triclinic PbNa₄O₄ [P1̄] was studied in DD-r2SCANH with spin-orbit coupling, where its computed E_gap equals 4.27 eV. Within r2SCAN+rVV10, LuCrSe3 [Pnma] is found to have an atomic volume of 20.9 Å3/atom. Ba2CrTcO6 [P63mc] was studied in r2SCAN+U, where its maximum local magnetic moment equals 2.27 μ_B, its magnetic polarization J equals 0.09 T, its spin polarization ratio at the Fermi energy (absolute value) equals 100 % and its energy change from FM to the most stable non-FM ordering equals -148 meV per magnetic atom. Within HSE, tetragonal AuCuCs₂Br₆ [P4₂/mnm] is found to have a computed E_gap of 0.95 eV.